Computed values

SbGaPAs (R3m, rhombohedral) was studied in PBEsol, where its lowest optical phonon frequency at Γ (imaginary shown as negative) equals -25.11 cm^-1.

Sr2FeO2F2 (I4/mmm) was studied in PBEsol, where its lowest optical phonon frequency at Γ (imaginary shown as negative) equals 119.4 cm^-1.